When TaSc2C2 (No. 15) is calculated with r²SCAN, the modulus of rigidity (G) is 114 GPa, the Young's modulus is 272 GPa, the Poisson's ratio is 0.20, the mass density is 6.73 g/cc, the B is 147 GPa and the A^U is 0.25.
We ran r²SCAN on ZnPdTeO6 (P-31c) and found that its modulus of rigidity (G) is 63.2 GPa, its Young's modulus is 166 GPa, its Poisson's ratio is 0.31, its mass density is 6.54 g/cc, its B is 138 GPa and its A^U is 1.3.
We ran r2SCAN+U on Fe5Sr4BaO15 (No. 123) and found that its modulus of rigidity (G) is 100 GPa, its Young's modulus is 250 GPa, its Poisson's ratio is 0.24, its mass density is 5.76 g/cc, its B is 161 GPa and its A^U is 0.08.
When La8GeSb3Te4 (No. 166) is calculated with r2SCAN+rVV10, the modulus of rigidity (G) is 32.5 GPa, the Young's modulus is 82.3 GPa, the Poisson's ratio is 0.27, the mass density is 6.30 g/cc, the B is 58.5 GPa and the A^U is 1.9.